r²SCAN gives CsCl-type CoSc a ρ of 5.58 g/cm3, an energy above the convex hull of competing phases of -78 meV per atom, a cohesive energy of 4.67 eV/atom and a DOS at E$_F$ of 0.29 per eV per atom.
DD-r²SCANH with spin-orbit coupling predicts that AlAs$_2$Ca$_2$LiSe in P2/m has a computed band gap of 1.90 eV.
r²SCAN+U+rVV10 gives Hg$_2$P$_2$Se$_6$ in C2/c a ΔH$_f$ of -0.16 eV/atom.
r²SCAN gives C$_5$Ti$_2$V$_4$ in C2/m a net magnetic moment μ of 0.00 Bohr magnetons per atom.